InGaPSb (space group Pmm2), +1.5% uniaxial strain along [100] | HSE06 | lattice constant a: 4.289 Å | lattice constant b: 4.249 Å | lattice constant c: 11.98 Å | density: 5.127 g/cm³ | mean distance to the nearest neighbour: 2.574 Å | shortest distance from Sb to its first shell of neighbours: 2.628 Å
monoclinic ZrSnS<sub>2</sub>Se<sub>2</sub> (space group Pm, monoclinic), 6 GPa | r2SCAN+D3(BJ) | lattice constant a: 5.582 Å | lattice constant b: 3.647 Å | lattice constant c: 6.399 Å | density: 5.510 g/cm³ | mean distance to the nearest neighbour: 2.564 Å | mean distance from the Zr site to its 6 nearest neighbours: 2.606 Å
monoclinic mercurous nitrite (space group P2<sub>1</sub>/c, monoclinic), 6 GPa | r2SCAN+D3(BJ) | lattice constant a: 3.267 Å | lattice constant b: 10.29 Å | lattice constant c: 6.362 Å | density: 7.899 g/cm³ | mean distance to the nearest neighbour: 1.497 Å | shortest distance from O to its first shell of neighbours: 1.222 Å
H4SnNCl3 (space group R3), at 3 GPa | HSE06+D3 | lattice constant a: 7.178 Å | lattice constant c: 10.29 Å | density: 2.639 g/cm³ | mean distance to the nearest neighbour: 1.592 Å | shortest distance from Cl to its first shell of neighbours: 2.178 Å | longest distance from Cl to its first shell of neighbours: 2.178 Å
monoclinic tellurium dioxide (space group C2, monoclinic), 4.5 GPa | PBEsol | lattice constant a: 6.854 Å | lattice constant b: 4.486 Å | lattice constant c: 5.263 Å | density: 6.564 g/cm³ | mean distance to the nearest neighbour: 1.949 Å | shortest distance from O to its first shell of neighbours: 1.931 Å; vs expt.: TeO2 (tetragonal, P41212) at ambient pressure: density = 5.99 g/cm³ (298 K, X-ray density)
monoclinic HgMg<sub>2</sub>S<sub>3</sub> (space group Cm, monoclinic) | HSE06 | lattice constant a: 7.082 Å | lattice constant b: 4.089 Å | lattice constant c: 10.12 Å | density: 4.024 g/cm³ | mean distance to the nearest neighbour: 2.472 Å | mean distance from Mg to its 4 nearest neighbours: 2.465 Å
tetragonal tetrapalladium sulfide (space group P-42<sub>1</sub>c, tetragonal), uniaxial [110] strain of +2% | r2SCAN | lattice constant a: 5.185 Å | lattice constant c: 5.570 Å | density: 10.15 g/cm³ | mean distance to the nearest neighbour: 2.356 Å | shortest distance from Pd to its first shell of neighbours: 2.340 Å | longest distance from Pd to its first shell of neighbours: 2.490 Å; vs expt.: unstrained Pd4S (P-421c): density = 10.27 g/cm³ (single crystal, 298 K); unstrained Pd4S (tetragonal, Pd4Se type, P-421c): a = 5.115, c = 5.59 Å
Pd2In3 (space group P-3m1), +2.4% uniaxial strain along [0001] | r2SCAN (remark: doubtful: the k-mesh, or the interpolation on it, may be too coarse) | lattice constant a: 4.515 Å | lattice constant c: 5.708 Å | shortest distance from In to its first shell of neighbours: 2.748 Å; vs expt.: unstrained Pd2In3 (D5_13, P-3m1): a = 4.52, c = 5.49 Å
trigonal MgCd<sub>2</sub>S<sub>3</sub> (space group P-3m1, trigonal), under biaxial strain of +3% in the (0001) plane | r2SCAN | lattice constant a: 3.914 Å | lattice constant c: 9.115 Å | density: 4.741 g/cm³ | mean distance to the nearest neighbour: 2.709 Å | shortest distance from Mg to its first shell of neighbours: 2.676 Å | longest distance from Mg to its first shell of neighbours: 2.676 Å
rhombohedral Cd<sub>5</sub>ZnS<sub>3</sub>Se<sub>3</sub> (space group R3, rhombohedral) | r2SCAN | lattice constant a: 7.242 Å | lattice constant c: 20.57 Å | density: 5.121 g/cm³ | mean distance to the nearest neighbour: 2.505 Å
Rb3WO3F3 (space group R3) | r2SCAN | lattice constant a: 6.482 Å | lattice constant c: 15.70 Å | density: 4.755 g/cm³ | mean distance to the nearest neighbour: 2.181 Å | shortest distance from F to its first shell of neighbours: 2.088 Å | longest distance from F to its first shell of neighbours: 2.088 Å
Al2Se2Te (space group I41md) | r2SCAN | lattice constant a: 7.319 Å | lattice constant c: 10.79 Å | density: 3.902 g/cm³ | mean distance to the nearest neighbour: 2.446 Å | shortest distance from Te to its first shell of neighbours: 2.571 Å | longest distance from Te to its first shell of neighbours: 2.571 Å